Computed values

- CeMo3B4O12 (R32): r2SCAN+U NN B–O separation 1.37 Å, NN Mo–O separation 2.10 Å, NN Ce–O separation 2.46 Å
- FeYGe2O7 (C2/m): r2SCAN+U single-crystal elastic constant C44 19.5 GPa, single-crystal elastic constant C55 58.4 GPa, single-crystal elastic constant C66 51.7 GPa, single-crystal elastic constant C15 -21.9 GPa, single-crystal elastic constant C25 -26.6 GPa, single-crystal elastic constant C35 -10.7 GPa
- Au2Ba2Sb (C2/m): r2SCAN+rVV10 product of resistivity and electron mean free path along the least favourable axis 103 ×10⁻¹⁶ Ω m²
- FeSn2 (iron distannide) (Fm-3m): r2SCAN total DOS at the Fermi energy calculated with SOC 0.49 per eV per atom
- SrZn(SeO4)2 (R-3): r2SCAN valence-band separation E_v1 − E_v2 0.00 eV
- HfCu2Bi2O4S2 (I4/mmm): r2SCAN unsigned quadrupole coupling constant (QCC) of Cu 4.95 MHz, highest zero-field quadrupole resonance frequency of the Cu nuclei 2.48 MHz, V_zz at the Hf nucleus 3.28 ×10²¹ V/m², asymmetry parameter of the electric field gradient at Hf 0.00, unsigned quadrupole coupling constant (QCC) of Hf 267 MHz, highest zero-field quadrupole resonance frequency of the Hf nuclei 57.2 MHz
- Nb5MgO8 (P4/m): r2SCAN optical absorption per unit volume of a small spherical particle in water between 400 and 700 nm 17 μm²/μm³, optical absorption per unit volume of a small spherical particle in water between 700 and 1350 nm 5.2 μm²/μm³
- FeRbTe2 (C2/c): r2SCAN+rVV10 NN Fe–Te separation 2.55 Å, NN Rb–Te separation 3.69 Å
- Heusler Pd2MnAl (Fm-3m): r2SCAN saturation magnetization 0.88 T, spin polarization P at the Fermi energy -19 %
- C24H32CuN8O4S2 (P-1): r2SCAN+rVV10 single-crystal elastic constant C44 10.6 GPa, single-crystal elastic constant C55 12.0 GPa, single-crystal elastic constant C66 6.6 GPa, single-crystal elastic constant C14 1.8 GPa, single-crystal elastic constant C15 0.3 GPa, single-crystal elastic constant C16 -2.0 GPa
- RuNiCaP2 (I-4m2): r2SCAN theoretical band-gap energy 0.00 eV
- TiTa2Nb (Fm-3m): r2SCAN color coordinate L* 72, CIE a* 5, yellowness (b*) -3, chroma in the CIE L*a*b* colour space 6